Calculated properties

* aluminum nitride, H–vacancy complex (Hᵢ–Vac_{Al}), charge +1, spin 3/2, about Cs symmetry, nucleus: Al with 4 N at 1.87 to 1.88 Å, 1.88 Å from the atom with the most spin, mean of 2 alike, the higher in isotropic coupling's size of 2 such: PBEsol on HSE06 geometries (remark: a state with opposed spins is lower; the ground state is unsure; the sign means little, as η is near 1) ²⁷Al quadrupolar coupling constant 2.71 MHz
* zinc-blende SiGe (F-43m), vacancy of Si next to a vacancy of Si, an ordered alloy, net spin 1 μB at charge +1 and 0 μB at charge 0: DD-r²SCAN (remark: the same atoms are lower as another defect; it has rearranged away from the named sites; the spin is unsure; may be a broken-symmetry spin state; such barriers missed their lab check, and real ones can be far lower) Eb,p (classical, CC diagram, q = 0 before capture) 0.00 eV, nonradiative hole capture barrier in the Marcus approximation, charge state 0 before capture 0.00 eV
* amorphous Al₂O₃ surface with an OH density of 7.2 nm⁻², reaction O-H* + MoO2Cl2 → O-MoO2Cl* + HCl at a full inhibitor layer of 1,2-ethanedithiol (bound by ethanedithiol + OH* → C2H5S2* + H2O; 2.7 per nm²), cell footprint 1.11 nm², gas pressure set to 10 Pa: transition-state theory on r²SCAN+rVV10 (remark: not checked against measurements; one patch of a glass that a learned potential made; the slab has a lower form; with estimated vibrations) log10 of the site-normalised net rate (s⁻¹) at 250 °C, parallel reactions not considered -7.3, log10 of the site-normalised net rate (s⁻¹) at 400 °C, parallel reactions not considered -6.0, log10 of the site-normalised net rate (s⁻¹) at 550 °C, parallel reactions not considered -5.2
* SiH3(NMe2) adsorbed on hydroxylated monoclinic HfO2(-111), with 2.3 terminal OH and 2.3 bridging OH per nm², molecularly adsorbed at 0.76 per nm²: r²SCAN+rVV10 (remark: not checked against measurements) binding energy to the surface (negative if bound) -1.53 eV
* SrZrO₃ in its perovskite form, (001)-oriented film under +3% biaxial strain, Pnma phase, pseudocubic axes with a ≤ b, single domain, constant strain, T = 0 K: DFT-LDA (remark: not checked against measurements) minimum principal static relative permittivity 29.7, intermediate principal static relative permittivity 49.6, maximum static dielectric eigenvalue ε_max 76.8
* bare Ru(0001) surface, reaction RuO4 → RuO4* (between the inhibitors) at a full inhibitor layer of CF3COOH (bound by CF3COOH → C2O2F3* + ½ H2; 6.3 per nm²), cell footprint 1.57 nm², gas pressure set to 10 Pa: transition-state theory on rev-vdW-DF2//r²SCAN+rVV10 (remark: not checked against measurements; from a constrained structure, not a true saddle; the inhibitors move aside, over an unknown barrier; the top may be a constrained point on the way into the layer; with estimated vibrations) log10 of the site-normalised net rate (s⁻¹) at 150 °C, parallel reactions not considered -35.9, log10 of the site-normalised net rate (s⁻¹) at 250 °C, parallel reactions not considered -28.9, log10 of the site-normalised net rate (s⁻¹) at 350 °C, parallel reactions not considered -24.2
* H adatom on the Mo(110) surface with an initial NH areal density of 12.5 nm⁻², 1.12 nm² of surface per periodic cell: rev-vdW-DF2 minimum bond length from adsorbed-species hydrogen to surface molybdenum 1.91 Å
* interstitial Na in amorphous Ta₅₀N₃₂O₁₈, geometry-optimized from the largest cavities, site average: DFT (r2SCAN) (remark: not checked against measurements; a learned potential made the glass; the glass settled further at some sites) insertion energy relative to bulk Na -0.97 eV
* solid Ti2(C4H10Se2)Cl8 (C4H10Se2 has SMILES CC[Se][Se]CC), molecular solid, SG P3121, 3 f.u./primitive cell: rev-vdW-DF2 (remark: this method missed its lab check on differences between like compounds; probably too high, as the crystal has no thermal expansion or disorder) entropy change on sublimation at 298 K and 1 bar 220 J/(mol K)
* amorphous In-Zn oxide (In:Zn = 1:3), O atom (bonded to 4 Zn; 2.55 Å from the defect) at an O vacancy (charge 0; the missing O was bonded to 1 In and 3 Zn; nearest metals Zn at 1.6 Å, Zn at 1.8 Å, In at 1.9 Å, Zn at 3.1 Å and Zn at 3.2 Å): DFT (r2SCAN) (remark: such values missed their lab check; a learned potential made the glass; it may ionize in a larger cell) C_Q (e²qQ/h) of ¹⁷O 3.34 MHz, quadrupolar asymmetry 0.59
* surface reaction IrO₃_ads → IrO₂_ads + O_ads on single-crystal Ir(211): harmonic transition-state theory on r²SCAN+rVV10//rev-vdW-DF2 (remark: the same calculation in rev-vdW-DF2 missed its lab check on barriers) log10 of the forward rate coefficient in s⁻¹ at 200 °C 8.3, log10 of the forward rate coefficient in s⁻¹ at 300 °C 9.1, log10 of the forward rate coefficient in s⁻¹ at 400 °C 9.7, log₁₀(k_−1/s⁻¹), reverse step, per site with θ = 1 for each reacting adsorbate, T = 300 °C -3.5
* substitutional F at the O site in a-InGaZnO with In:Ga:Zn = 3:1:2, oxygen site, original nearest neighbors: Ga 1.95 Å, In 2.08 Å, In 2.19 Å, In 2.27 Å: HISS (remark: a learned potential made the glass; not checked against measurements; one site in one model) (+/-) transition level below the conduction band 0.11 eV
* amorphous TiO2 with 4.1 OH per nm², carrying the product of Ru(dmbd)(CO)3 → Ru(dmbd)(CO)2* + CO, reaction Ru(dmbd)(CO)2* + H2 → RuH(CO)2(dmbd·H)* (and then RuC8H12O2 leaves to the gas), 1.46 nm² cell: optB88-vdW//r²SCAN+rVV10 (remark: not checked against measurements; a lower path may exist; one patch of a glass that a learned potential made; the saddle may be that of another motion) surface reaction barrier starting from the adsorbed state 0.83 eV, ΔETS (vs. separated reactants) 0.58 eV
* H₂_i molecule in a-In-Ga-Zn-O at an In:Ga:Zn atomic ratio of 2:1:1, mean over sites beside voids: hybrid DFT (HSE06) (remark: a learned potential made the glass; not checked against measurements) lowest elementary-step barrier from H₂ to a metal-bound hydrogen atom and a hydroxyl group in the 0 charge state 0.53 eV, smallest site-to-site hopping barrier of H₂ (one hop, charge 0) 0.97 eV
* freestanding (101)-oriented ZrO₂ thin film 8 cation layers thick, cut from the ferroelectric orthorhombic Pca2_1 phase, c is the polar axis, 1 O per 37 Å² exchanged for Cl on each surface (2 Cl per O), faces assigned from the as-cleaved polarization: one-shot HSE06 on r²SCAN+rVV10 orbitals and geometries (remark: not checked against measurements; the film left that phase as it relaxed, and what it became depends on the search; the k-mesh can miss a band edge) ionization energy I at the face with positive polarization charge 9.01 eV, ionization energy of the negative polar surface 9.01 eV, P+ surface electron affinity 3.93 eV, EA of the negatively polarized surface 3.93 eV, calculated Eg (counting any surface states) 5.1 eV
* gas-phase ion-pair formation e⁻ + Mo(NtBu)H2 → MoH2⁻ + NtBu⁺ (rearranged) + e⁻: ωB97M-V//ωB97X-D3(BJ) (remark: not checked against measurements; unsure, as CCSD(T) disagrees) thermochemical reaction threshold ΔE(0 K) 9.37 eV